{"compound": "H2O2* → OOH* + H* on EtCp-precovered Rh(111) (1.9 EtCp/nm²)", "system": "1.57 nm² cell", "method": "harmonic transition-state theory on RPBE//rev-vdW-DF2", "remark": "any barrier to entering the layer is left out; may be too fast, as any rise to the separated fragments isn't counted; a reactant or product has no intact minimum", "log10 of the unblocked reaction probability per gas-surface encounter at 300 °C (no blocking by the layer)": -5.6}
{"compound": "H2O* → OH* + H* on Ru(10-15) precovered with 2.2 tmm nm⁻²", "system": "1.35 nm² cell, tmm: trimethylenemethane", "method": "harmonic transition-state theory on rev-vdW-DF2", "remark": "this method missed its lab check on clean surfaces' barriers; the layer has a lower arrangement that the search missed; counts from the reactant's rearranged layer; the search may have missed a lower arrangement of the layer; any barrier to entering the layer is left out", "log10 of the unblocked reaction probability per gas-surface encounter at 300 °C (no blocking by the layer)": -1.9}